Simulation summary

Compound	Method	Remark	Result
melt-quenched amorphous 50.8Al2O3·23.8HfO2·17.5ZrO2·7.9Y2O3	r2SCAN with HSE06's shift	a learned potential made the glass	computed Tauc bandgap Eg 5.75 eV; n(633 nm) 1.844
melt-quenched amorphous 88Ta2O5·12Sc2O3	r2SCAN with HSE06's shift	a learned potential made the glass	computed Tauc bandgap Eg 4.71 eV; n(633 nm) 2.092
melt-quenched amorphous 85.9SnO2·8.7Al2O3·5.4WO3	r2SCAN with HSE06's shift	a learned potential made the glass	computed Tauc bandgap Eg 2.87 eV; n(633 nm) 2.023
amorphous Hf54Nb17Si17Sr12 oxide	r2SCAN with HSE06's shift	a learned potential made the glass	computed Tauc bandgap Eg 4.48 eV; n(633 nm) 1.974
melt-quenched amorphous Ge31As18Se10S41	r2SCAN with HSE06's shift	a learned potential made the glass; this method failed a lab check: Tauc gap, between like materials	computed Tauc bandgap Eg 1.44 eV
amorphous Hf91Ta9 oxide	r2SCAN with HSE06's shift	a learned potential made the glass	computed Tauc bandgap Eg 5.14 eV; n(633 nm) 2.105
melt-quenched amorphous 48.9B2O3·47.3SiO2·3.8Al2O3	r2SCAN with HSE06's shift	a learned potential made the glass	computed Tauc bandgap Eg 7.93 eV; n(633 nm) 1.466
melt-quenched amorphous Ge35As5Se60	r2SCAN with HSE06's shift	a learned potential made the glass; this method failed a lab check: Tauc gap, between like materials	computed Tauc bandgap Eg 1.45 eV
melt-quenched amorphous Si26Te12Se62	r2SCAN with HSE06's shift	a learned potential made the glass; this method failed a lab check: Tauc gap, between like materials	computed Tauc bandgap Eg 1.47 eV
melt-quenched amorphous Hf0.55Zr0.33Si0.12O1.455N0.364	r2SCAN with HSE06's shift	a learned potential made the glass	computed Tauc bandgap Eg 3.95 eV; n(633 nm) 2.210
melt-quenched amorphous 60ZrO2·40BaO	r2SCAN with HSE06's shift	a learned potential made the glass	computed Tauc bandgap Eg 5.28 eV; n(633 nm) 1.996
melt-quenched amorphous 42.1SiO2·40.9CaO·17Al2O3	r2SCAN with HSE06's shift	a learned potential made the glass	computed Tauc bandgap Eg 6.14 eV; n(633 nm) 1.628
amorphous Hf56Ta36Sc8 oxide	r2SCAN with HSE06's shift	a learned potential made the glass	computed Tauc bandgap Eg 4.92 eV; n(633 nm) 2.112
amorphous Si58Al15B14Sr13 oxynitride with 36% N	r2SCAN with HSE06's shift	a learned potential made the glass	computed Tauc bandgap Eg 5.35 eV; n(633 nm) 1.713
amorphous Zr62La20Y18 oxide	r2SCAN with HSE06's shift	a learned potential made the glass	computed Tauc bandgap Eg 5.13 eV; n(633 nm) 2.112
melt-quenched amorphous 60.3SnO2·28.2In2O3·11.5WO3	r2SCAN with HSE06's shift	a learned potential made the glass	computed Tauc bandgap Eg 2.71 eV; n(633 nm) 2.091
melt-quenched amorphous 62.4SiO2·31.7MgO·3.2Y2O3·2.6B2O3	r2SCAN with HSE06's shift	a learned potential made the glass	computed Tauc bandgap Eg 6.39 eV; n(633 nm) 1.589
melt-quenched amorphous (SiO2)0.79(ZrO2)0.21	r2SCAN with HSE06's shift	a learned potential made the glass	computed Tauc bandgap Eg 5.91 eV; n(633 nm) 1.573
melt-quenched amorphous 40.8Al2O3·49.3ZrO2·9.9HfO2	r2SCAN with HSE06's shift	a learned potential made the glass	computed Tauc bandgap Eg 5.44 eV; n(633 nm) 1.932
amorphous Ti59W22Hf19 oxide	r2SCAN with HSE06's shift	a learned potential made the glass	computed Tauc bandgap Eg 4.11 eV; n(633 nm) 2.205
amorphous Zr70Al30 oxide	r2SCAN with HSE06's shift	a learned potential made the glass	computed Tauc bandgap Eg 5.30 eV; n(633 nm) 2.055
amorphous Al54Ba25Si16Sr5 oxide	r2SCAN with HSE06's shift	a learned potential made the glass	computed Tauc bandgap Eg 5.66 eV; n(633 nm) 1.682
amorphous Hf oxynitride with 43% N	r2SCAN with HSE06's shift	a learned potential made the glass	computed Tauc bandgap Eg 3.36 eV; n(633 nm) 2.417
amorphous Zr81Hf12Mg7 oxide	r2SCAN with HSE06's shift	a learned potential made the glass	computed Tauc bandgap Eg 5.11 eV; n(633 nm) 2.156